{"compound": "Nb2WSi2", "space_group": "P4/mbm", "system": "(100) surface, 6.6 Å film", "method": "r2SCAN+SOC", "remark": "doubtful: the gap is so narrow that the bands may be crossed or inverted", "calculated energy gap [eV]": 0.04}
{"compound": "ZrW2O8", "space_group": "C2/m", "method": "HSEsol", "calculated energy gap [eV]": 4.34, "experimental value": "ZrW2O8 (P213): band gap 4.0 eV (powder)"}
{"compound": "Co₂AgAl", "space_group": "P-6m2", "system": "(11-20)-oriented surface, 6.7 Å slab", "method": "r2SCAN", "calculated energy gap [eV]": 0.00}
{"compound": "Ti₄Al₃", "space_group": "P6₃/m", "method": "LDA", "calculated energy gap [eV]": 0.00}